- TaWS₂Se₂, ultrathin sheet: GGA-PBEsol near-Fermi-level density of states (DOS, window half-width ≈ 0.4 eV) 0.481 states/eV per atom
- tetragonal MnFe₉Pt₂ (space group P4/mmm, no. 123), Ru_Fe center (site 3 of 4), 1 in 36: GGA-PBEsol (remark: doubtful) near-Fermi-level density of states (DOS, window half-width ≈ 0.4 eV) 1.221 states/eV per atom, spin polarization P close to the Fermi level -11.85 %, net spin magnetization integrated over the cell 60.34 μ_B, largest single-site spin moment (m_max) 2.582 μ_B
- tetragonal NpPd₅Al₂ (space group I4/mmm, no. 139), In_Al center, 25% In: LDA (remark: not the ground state) near-Fermi-level density of states (DOS, window half-width ≈ 0.4 eV) 1.239 states/eV per atom, spin polarization P close to the Fermi level 79.18 %, net spin magnetization integrated over the cell 6.915 μ_B, largest single-site spin moment (m_max) 3.238 μ_B
- MnRhAsO (space group P4/nmm), neutral Mn vacancy, 32-atom cell: r²SCAN near-Fermi-level density of states (DOS, window half-width ≈ 0.4 eV) 0.190 states/eV per atom, spin polarization P close to the Fermi level 29.44 %, net spin magnetization integrated over the cell 5.425 μ_B, largest single-site spin moment (m_max) 4.151 μ_B
- tetragonal TiAuAl (space group I4mm, no. 107), In_Al center, 1 in 9: OFR2 near-Fermi-level density of states (DOS, window half-width ≈ 0.4 eV) 0.611 states/eV per atom
- orthorhombic Co₂HfCSi (space group Cmcm, no. 63): HSE near-Fermi-level density of states (DOS, window half-width ≈ 0.4 eV) 0.526 states/eV per atom
- monoclinic MgPd₆Ag₅ (space group C2/m, no. 12), Vac_Ag⁰ center (site 1 of 3), 36-atom cell: GGA-PBEsol near-Fermi-level density of states (DOS, window half-width ≈ 0.4 eV) 0.532 states/eV per atom
- Nb3Fe7CoAl (space group P3m1), neutral Nb vacancy (next to 3 Al, 3 Co, 9 Fe and 1 Nb), 36-atom cell: HSE (remark: not the ground state) near-Fermi-level density of states (DOS, window half-width ≈ 0.4 eV) 0.511 states/eV per atom, spin polarization P close to the Fermi level 13.27 %, net spin magnetization integrated over the cell 56.77 μ_B, largest single-site spin moment (m_max) 3.058 μ_B